First-principles data

beta-Si3N4 (P63/m, no. 176), carbon dopant on a silicon site neighboring hydrogen in an interstitial position, charge 0, spin 1/2, about Cs symmetry, nucleus: Si with 4 N at 1.72 to 1.77 Å, 2.79 Å from the atom with the most spin, mean of 2 alike by DD-PBE0 on HSE06 geometries (remark: this charge is never the stable one) => net spin on the atom (in its Voronoi cell) 0.012 electrons
H3PO4-assisted hydrolysis of the Si–O bond in the SiO2 cluster model Si(OH)3-OSiF3 in aqueous solution, explicit solvation by 3 further H2O, 1 mol dm⁻³ etchant, by an associative mechanism by LC-ωPBE-D3(BJ)/SMD//B3LYP-D4 (remark: this method missed its lab check) => Gibbs energy barrier at 25 °C (largest rise from the reactants or any minimum reached first) 80.5 kJ/mol, log10 of the Eyring rate per bond in s⁻¹ (25 °C, 1 mol/L of etchant) -1.3
reaction Cu(acac)* → Cu* + acac* on Al-terminated θ-CuAl2(001), acac: acetylacetonate by rev-vdW-DF2 (remark: this method missed its lab check; the surface itself rearranges; the saddle has no imaginary mode on a rigid slab) => activation barrier from the adsorbed reactant 0.25 eV
2H-AlN, germanium dopant on an aluminum site, charge 0, spin 1/2, about Cs symmetry, nucleus: Al with 4 N at 1.89 to 1.90 Å, 5.2 Å from the atom with the most spin by DD-PBE0 on HSE06 geometries (remark: this charge is never the stable one) => quadrupole coupling eQVzz/h of ²⁷Al 1.73 MHz, net spin on the atom (in its Voronoi cell) 0.003 electrons
reaction of OH⁻(aq) with the silicon nitride model cage Si4(NH)6 that breaks the Si–N bond of Si(NH2)-NH at one corner (remaining corners terminated with H), explicit solvation by 3 further H2O, 1 mol dm⁻³ etchant, by an associative mechanism by ωB97M-V/SMD//B3LYP-D4 (remark: this method missed its lab check; ωB97M-V's Si-N barriers are far below those from measured etch rates) => Gibbs energy barrier at 25 °C (largest rise from the reactants or any minimum reached first) 51.0 kJ/mol, log10 of the Eyring rate per bond in s⁻¹ (25 °C, 1 mol/L of etchant) 3.9, log10 of the second-order Eyring rate constant per bond in L mol⁻¹ s⁻¹ (25 °C, dilute limit) 3.9
gaseous TiEtCl, name: chloro(ethyl)titanium by PBE0-D3(BJ)//ωB97X-D3(BJ) (remark: not checked against measurements; not a one-electron transition, so may not be a spectrum's first strong band) => vertical ionization energy 7.08 eV
hydroxylated α-Al2O3(0001) (15.3 bridging OH/nm²), Si atom (in H2ISi; bonded to 2 H and I, and to O of the surface) of the adsorbed product of the step O-H* + SiH2I2 → O-SiH2I* + HI, adsorption density 0.73 nm⁻² by HSE06 ΔSCF on r2SCAN+rVV10 geometries (remark: its lab check passed, but had no case like this; the product may have lower forms) => core-level Si 2p3/2 binding energy (from the vacuum level of the adsorbate-free surface, calibrated to one measured line) 105.93 eV
antipolar Pbca phase of Hf0.5Zr0.5O2 with Ni substituted on 9.38% of the cation sites and 4.69% of the O sites vacant for charge compensation, no applied stress, one SQS realization with cell contents Zr15Hf14Ni3O61 by PBEsol (remark: not checked against measurements; a structure wasn't relaxed in its final electronic state; an electronic state is unsure) => energy relative to the polar Pca21 phase -21.2 meV per formula unit
gaseous AsOF3⁺, doublet, cation of: trifluorooxoarsenic by ωB97X-D3(BJ) => zero-point energy 0.285 eV, lowest harmonic wavenumber 89 cm-1, highest harmonic wavenumber 901 cm-1
beta-MoSi2 (P6222, no. 180), chromium in an interstitial position by HSE06 (remark: an unsure finite-size correction; a lower state may be missing; less sure for a partly filled d or f shell; a charge may not be stable; this method missed its lab check) => transition level above valence band (+1/0) 0.09 eV, transition level below conduction band (+1/0) 0.45 eV
amorphous Si3N4 capped with amorphous Al2O3, Al atom (bonded to 5 O at 1.82 to 1.92 Å; 4.6 Å into the amorphous Al2O3 from the interface) in a stack by r2SCAN ΔSCF on HSE06 geometries (remark: atoms' shifts narrowly missed their lab check; one small model of the interface; the frozen core made Al's shifts 12% off in test molecules) => core-level Al 2p binding-energy shift (relative to the mean line inside the amorphous Al2O3) 0.32 eV
a-In–Ga–Zn–O with cation ratio In:Ga:Zn = 2:2:1, O atom (bonded to 1 In and 2 Ga; 2.76 Å from the defect) at interstitial H (charge -1; as H on metal; nearest metals In at 1.9 Å, In at 2.0 Å, In at 2.8 Å, In at 3.1 Å and In at 3.4 Å) by HSE06 on r2SCAN geometries (remark: such values missed their lab check; a learned potential made the glass; usually not the lowest form at this charge) => quadrupole coupling C_Q of ¹⁷O 5.05 MHz
the reaction Zn(C2H5)(acac)* → Zn(acac)* + C2H5* on Ru(0001), acac: acetylacetonate by r2SCAN+rVV10//rev-vdW-DF2 (remark: the same calculation in rev-vdW-DF2 missed its lab check) => activation barrier from the adsorbed reactant 0.27 eV, energy of the transition state relative to the gas-phase reactant -2.97 eV
vanadium on W's site beside O on Se's site in free-standing monolayer 2H-WSe2 by r2SCAN+rVV10 (remark: not checked against measurements) => binding energy (positive if they attract) (between neutral defects) 0.14 eV
the aqueous oxidation of the Ge-Sn bond of Ge(OH)3-SnH3 (a cluster model of GeSn) by peracetic acid, 3 further explicit waters, etchant at 1 mol/L, multistep oxidation by PBE0-D3(BJ)/SMD//B3LYP-D4 (remark: this method missed its lab check) => Gibbs energy of the reactant complex relative to the separated reactants (25 °C) 17.2 kJ/mol, Gibbs energy of the first transition state relative to the separated reactants (Sn-O forms and Ge-Sn breaks, 25 °C) 93.5 kJ/mol, Gibbs energy of the intermediate relative to the separated reactants (with the bond broken and nothing in its place, 25 °C) 76.6 kJ/mol, Gibbs energy of the second transition state relative to the separated reactants (Ge-O forms, O-O breaks and H transfer, 25 °C) 97.6 kJ/mol, Gibbs energy of the product complex relative to the separated reactants (25 °C) -337.7 kJ/mol
single substitutional Mg impurity in the surface plane of Ti(0001) by BEEF-vdW on rescaled rev-vdW-DF2 geometries (remark: the same calculation in rev-vdW-DF2 missed its lab check on pure metals; magnetic, but relaxed without spin; run without spin, though it may be magnetic; reference state: magnetic, but relaxed without spin) => segregation energy (from the like site 4.5 Å deep, negative if this site is favored) -0.84 eV
amorphous GaZnO_x (Ga/Zn = 1/5), Zn atom (bonded to 4 O; 2.54 Å from the defect) at interstitial H (charge -1; as a hydroxyl; nearest metals Zn at 2.2 Å, Ga at 2.3 Å, Zn at 2.5 Å, Zn at 2.6 Å and Zn at 2.7 Å) by r2SCAN (remark: not checked against measurements; a learned potential made the glass; metals trap two of the electrons, and in HSE06 such forms are almost never as stable as charge +1; includes a lasting rearrangement of the glass; without the cell's charged background, about 0.2 eV higher per unit of positive charge; with the core hole its sign may differ) => initial-state Zn 1s binding-energy shift (relative to its element's mean in the defect-free film) 0.13 eV, initial-state Zn 1s binding-energy shift (relative to the same atom without the defect) -0.67 eV
vapor-phase SiH4 addition to MoO2F2 producing MoO(SiH3)(OH)F2 by r2SCAN-D4//ωB97X-D3(BJ) (remark: not checked against measurements) => reaction enthalpy at 298 K 49.2 kJ/mol
*MoBr2 + *H → *MoBr + *HBr on Mo(321) by harmonic transition-state theory on r2SCAN+rVV10//rev-vdW-DF2 (remark: the same calculation in rev-vdW-DF2 missed its lab check on barriers; the path may rise further; only an estimate, as no saddle converged) => log10 of the forward rate constant in s⁻¹ (200 °C, per site at unit coverages) -18.0, log10 of the forward rate constant in s⁻¹ (300 °C, per site at unit coverages) -12.1, log10 of the forward rate constant in s⁻¹ (400 °C, per site at unit coverages) -7.9, log10 of the backward rate constant in s⁻¹ (300 °C, per site at unit coverages) 10.4
the reaction HCHO* → HCO* + H* on Ni/Si-terminated NiSi(010) (axes b < a < c) by rev-vdW-DF2 (remark: this method missed its lab check) => activation barrier from the adsorbed reactant 0.88 eV, energy of the transition state relative to the gas-phase reactant -1.50 eV
gas-phase reaction Sn(iPr-fmd)2 → Sn(iPr-fmd) + iPr-fmd, iPr-fmd: N,N'-diisopropylformamidinato by a collision-limit estimate on r2SCAN-D4//PBE0-D3(BJ) (remark: not checked against measurements) => log10 of an upper bound on the high-pressure rate constant in s⁻¹ (200 °C) -10.2, log10 of an upper bound on the high-pressure rate constant in s⁻¹ (300 °C) -4.7, log10 of an upper bound on the high-pressure rate constant in s⁻¹ (400 °C) -0.8
HfSiO4 on Si(001), Si dangling bond (backed by three Si) (charge 0; spin moment 1 μB; 0.7 Å into the Si from the interface; nearest its centre are Si at 0.0 Å, Si at 2.3 Å and Si at 2.3 Å) in a stack by PBEsol on HSE06 geometries (remark: atoms' shifts narrowly missed their lab check; one small model of the interface) => initial-state O 1s binding-energy shift caused by the defect (one atom 3.9 Å from the defect's centre) -0.01 eV, initial-state Si 2p binding-energy shift caused by the defect (one atom 3.9 Å from the defect's centre) 0.00 eV, initial-state Si 2p binding-energy shift caused by the defect (mean over 4 atoms 4.0 Å from the defect's centre) 0.01 eV, initial-state O 1s binding-energy shift caused by the defect (one atom 4.1 Å from the defect's centre) 0.01 eV, initial-state O 1s binding-energy shift caused by the defect (one atom 4.2 Å from the defect's centre) -0.01 eV
polar orthorhombic (Pca21) Hf0.5Zr0.5O2 with La on 6.25% of the cation sites and compensating vacancies on 1.56% of the O sites, (001) film at +2% biaxial strain, one quasi-random Hf15Zr15La2O63 cell by r2SCAN+rVV10 => effective coordination number of O 3.2, mean bond length of O 2.152 Å
isolated Ni atom on free-standing monolayer 1H-MoS2 stretched biaxially by 2%, with two closest-spaced S vacancies on opposite faces, at the transition state for crossing the sheet by r2SCAN+rVV10 (remark: the top is a crossing of two electronic states) => distance from the sheet's mid-plane 0.42 Å, Bader charge of Ni -0.51 e, shortest Ni-Mo distance 2.20 Å, deformation energy of the sheet 1.95 eV